{"compound": "hydrolytic cleavage of the silicon–carbon bond in Si(OH)₂F-CH₂SiH₃ (a molecular model for SiC or SiCO) by H₃O⁺ in aqueous acid", "system": "with 3 extra water molecules treated explicitly, 1 mol L⁻¹ etchant, direct pathway involving no adduct", "method": "ωB97M-V/SMD//B3LYP-D4", "remark": "this method missed its lab check; probably too high, as the hydronium must stay beside the bond", "ΔG of the reactant complex vs. separated reactants (25 °C) [kJ/mol]": 32.2, "G(TS1) − G(separated reactants) for H transfer at 25 °C [kJ/mol]": 172.2, "ΔG of the pre-cleavage intermediate measured from the separated reactants at 25 °C [kJ/mol]": 162.4, "Gibbs free energy change from the separated reactants to the product complex at 25 °C [kJ/mol]": -30.7}
{"compound": "non-crystalline SiO₂ with 4.1 surface OH groups per square nanometer", "system": "reaction O-H* + HfCp2Cl2 → O-Hf(C5H5)Cl2* + CpH (HfCp2Cl2 = dichlorobis(cyclopentadienyl)hafnium) at a full inhibitor layer of acetic acid (bound by AcOH + OH* → C2H3O2* + H2O; 3.4 per nm²), less one molecule per cell,, 1.45 nm² supercell, gas pressure 10 Pa", "method": "transition-state theory on HSE06-D3(BJ)//r²SCAN+rVV10", "remark": "not checked against measurements; one patch of a glass that a learned potential made; the slab has a lower form; with estimated vibrations", "decadic logarithm of the rate coefficient in s⁻¹ for reaction out of the adsorbed state at 250 °C": -7.0}
{"compound": "amorphous HfO₂ film on amorphous InGaZn₄O₇", "system": "O atom (bonded to 3 Zn at 1.92 to 2.22 Å and 1 Hf at 2.17 Å; 3.3 Å from the defect's centre; 1.2 Å into the amorphous InGaZn4O7 from the interface) at an O vacancy with added 2 H (charge +2; 0.1 Å into the amorphous InGaZn4O7 from the interface) in a stack", "method": "PBEsol ΔSCF on HSE06 geometries", "remark": "atoms' shifts narrowly missed their lab check; one small model of the interface; includes a wider rearrangement of the stack", "O 1s chemical shift relative to the same atom in the absence of the defect [eV]": 0.29, "O 1s chemical shift due to initial-state effects, relative to the same atom in the defect-free system [eV]": 0.38, "screening part of the defect-induced O 1s core-level shift (same atom, with vs. without the defect) [eV]": -0.09}
{"compound": "charge-compensated Al/Si co-doped polar orthorhombic Hf₀.₅Zr₀.₅O₂ (Pca2_1) with Al on 6.25% and Si on 3.12% of cation sites and vacancies on 1.56% of O sites", "system": "fully relaxed Zr₁₅Hf₁₄Al₂SiO₆₃ supercell, one special quasi-random structure", "method": "DFT (r2SCAN)", "remark": "not checked against measurements; the polar phase is strongly distorted", "lattice constant a [Å]": 5.272, "b-axis lattice parameter [Å]": 5.001, "lattice constant c [Å]": 5.055}